Simulation summary

Q: What does PBEsol ΔSCF on r2SCAN+rVV10 geometries give for a surface Ti atom (bonded to H and 8 Si, and to C and Al of the adsorbate; 0.1 Å above the adsorbate-free surface's top heavy atom) beside intact adsorbed AlMe3 on clean C54-TiSi2(001) slab (θ = 0.64 nm⁻²) (remark: its lab check passed, but had no case like this; the thin slab distorts; the surface is metastable, as it has a lower form; its calibration, in a metal, may not carry over; a bond of the surface opens)?
A: The BE(Ti 2p3/2) relative to the Fermi edge with single-line experimental calibration is 454.00 eV.

Task: estimate the PBEsol ΔSCF on r2SCAN+rVV10 geometries result for a surface Ti atom (bonded to 5 N, and to F of the adsorbate; 0.1 Å above the adsorbate-free surface's top heavy atom) beside reacted hexafluorobutadiene (split into C4F5 (on Ti) and F (on Ti)) on clean TiN(100) (θ = 0.86 nm⁻²) (remark: its lab check passed, but had no case like this; its calibration, in a metal, may not carry over; other products may be lower).
Answer: BE(Ti 2p3/2) relative to the Fermi edge with single-line experimental calibration 455.56 eV